We ran rev-vdW-DF2 on Ni(PF3)4 adsorbed on Ni/Si-terminated NiSi(111) precovered with 2.6 H per nm² (1.54 nm² cell) and found that its Ni-P bond length within the adsorbate is 2.10 Å and its F-P bond length within the adsorbate is 1.58 Å.

We ran scalar-relativistic CCSD(T) on an isolated neutral He–Ti atom pair (state: lowest found, energy reference: free atoms) (remark: not checked against measurements) and found that its interaction energy (0.05 Å apart) is 8933.8 eV, its interaction energy (0.07 Å apart) is 5684.8 eV, its interaction energy (0.1 Å apart) is 3381.9 eV, its interaction energy (0.125 Å apart) is 2393.4 eV, its interaction energy (0.15 Å apart) is 1784.5 eV and its interaction energy (0.2 Å apart) is 1094.1 eV.